According to r²SCAN, MoCr5 [Cmmm] (remark: doubtful: a missing or small moment may come from starting with too little spin, or none) has an enthalpy of formation of 0.29 eV per atom.
At the LDA level, BaHI [P4/nmm] shows an enthalpy of formation of -1.67 eV per atom.
According to WC, InCuAu4 [Cmmm] (remark: doubtful: it includes the strain energy of another functional's geometry) has an enthalpy of formation of -0.06 eV per atom.
At the MACE-MPA-0 (machine-learned potential) level, AuPtTaMg [P4mm] (superlattice, 3/3 stacking) shows an enthalpy of formation of -0.52 eV per atom.
At the WC level, In2AsP [Cm] (remark: doubtful: it includes the strain energy of another functional's geometry) shows an enthalpy of formation of -0.20 eV per atom.
At the RPA@PBEsol level, GaFeMn2 [P4/mmm] (remark: doubtful: it includes the strain energy of another functional's geometry) shows an enthalpy of formation of -0.06 eV per atom.
At the r2SCAN+SOC level, orthorhombic SnTi3 (remark: doubtful: it includes the strain energy of another functional's geometry) shows an enthalpy of formation of -0.34 eV per atom.
At the LDA level, Sc3PS2 [Immm] (remark: doubtful: it includes the strain energy of another functional's geometry) shows an enthalpy of formation of -2.08 eV per atom.
At the HSE06 level, Pt3Pd3Ta2Mg4 [Pmma] (superlattice, 2/2 stacking) shows an enthalpy of formation of -0.78 eV per atom.
At the r2SCAN+rVV10 level, a sheet of SnPbSe2 shows an enthalpy of formation of -0.33 eV per atom.
According to MACE-MPA-0 (machine-learned potential), CdHgSTe [R3m] has an enthalpy of formation of -0.32 eV per atom.
According to HSE06, WTaAs2 [Pmc2_1] (superlattice, 1/1 stacking) has an enthalpy of formation of -0.35 eV per atom.